Calculated properties

formula	symmetry	system	method	remark	surface formation energy [J m⁻²]
OsIr₂	Cmcm	(001)-oriented surface	r2SCAN meta-GGA	-	2.6
Sr3YbO4	Pm-3m	(210) surface	r2SCAN meta-GGA	perhaps lowered by a distortion	0.9
Sr₉Sn₃O₂	P3̄m1	(011̄2)-oriented surface	r2SCAN meta-GGA	-	0.6
Li₁₀Mg₃Zn₇N₁₀	C222	(510)-oriented surface	r2SCAN meta-GGA	-	1.2
TaIr₇	P6̄m2	(202̄1)-oriented surface	r2SCAN meta-GGA	-	2.9
Rb₂CrO₄	Pnma	(210)-oriented surface, non-spin-polarized	r2SCAN+U	-	0.3
Mn₂CrSbO₆	P2₁	(101̄)-oriented surface	r2SCAN+U	-	1.1
Na₄Li₃Ag₂Mg₃Te₈	P3m1	(011̄1)-oriented surface	r2SCAN meta-GGA	-	0.3
pyrochlore Pt₂In₂O₇	-	(331)-oriented surface	r2SCAN+U	may be polar	2.0
ScHfN₂	P6₃/mmc	(101̄1)-oriented surface	r2SCAN meta-GGA	-	2.1
CuGe₁₂Si₁₆P₃	P1	(001)-oriented surface	r2SCAN meta-GGA	may be polar	1.1
ScVFe₂	Fm3̄m	(210)-oriented surface	r2SCAN meta-GGA	-	1.9